Calculated properties

## chalcopyrite CuAlTe2 (110)
the study of adsorption in HSE06 (starting from r²SCAN's structures) results
adsorption energy of H by HSE06: 0.63 eV
adsorption energy of CO by HSE06: -0.49 eV
adsorption energy of H less that of CO by HSE06: 1.13 eV

## Hf3Au2C2 in R-3m, (0001) surface
the study of adsorption in HSE06 (starting from r²SCAN's structures) results
adsorption energy of H by HSE06: 0.27 eV
adsorption energy of OH by HSE06: 0.38 eV
adsorption energy of H less that of OH by HSE06: -0.11 eV

## intermetallic Ni3CuAl4 (110) in Im-3m, No. 229
the study of adsorption in HSE06 (starting from r²SCAN's structures) results
adsorption energy of H by HSE06: -0.39 eV
adsorption energy of CH3 by HSE06: 1.02 eV
adsorption energy of H less that of CH3 by HSE06: -1.41 eV

## Ni2Ge in P4/nmm, (001) surface
the study of adsorption in HSE06 (starting from r²SCAN's structures) results
adsorption energy of H by HSE06: 0.31 eV
adsorption energy of CO by HSE06: -1.44 eV
adsorption energy of H less that of CO by HSE06: 1.74 eV

## In3GaS6 (indium gallium sulfide) in I4_1/amd, No. 141, (001) surface, slab: large
the study of adsorption in HSE06 (starting from r²SCAN+rVV10's structures) results
remark: at this coverage
adsorption energy of H by HSE06: 0.99 eV

## Ni3In2Sb (nickel indium antimonide) in Immm, No. 71, (010) surface
the study of adsorption in HSE06 (starting from r²SCAN's structures) results
adsorption energy of H by HSE06: -0.77 eV
adsorption energy of S by HSE06: -1.09 eV
adsorption energy of H less that of S by HSE06: 0.32 eV

## Sr4SiTeSe (100) in I2_12_12_1, No. 24, slab: large
the study of adsorption in HSE06 (starting from r²SCAN+rVV10's structures) results
remark: at this coverage
adsorption energy of H by HSE06: -0.09 eV

## Ti3C2N (10-14) in P-3m1, No. 164
the study of adsorption in HSE06 (starting from r²SCAN's structures) results
adsorption energy of H by HSE06: -0.46 eV
adsorption energy of Cl by HSE06: -1.28 eV
adsorption energy of H less that of Cl by HSE06: 0.82 eV

## monoclinic Ni4B3 (11-1)
the study of adsorption in HSE06 (starting from r²SCAN's structures) results
adsorption energy of H by HSE06: -0.41 eV
adsorption energy of CO by HSE06: -1.54 eV
adsorption energy of H less that of CO by HSE06: 1.13 eV

## Zr3TaC4 (zirconium tantalum carbide) in Cmmm, No. 65, (010) surface
the study of adsorption in HSE06 (starting from r²SCAN's structures) results
adsorption energy of H by HSE06: -0.45 eV

## Hf3TaC4 (hafnium tantalum carbide) in Pm-3m, No. 221, (100) surface
the study of adsorption in HSE06 (starting from r²SCAN's structures) results
adsorption energy of H by HSE06: -0.34 eV

## Pd6Ge2Te (10-12) in P-62c, No. 190
the study of adsorption in HSE06 (starting from r²SCAN+rVV10's structures) results
adsorption energy of H by HSE06: -0.30 eV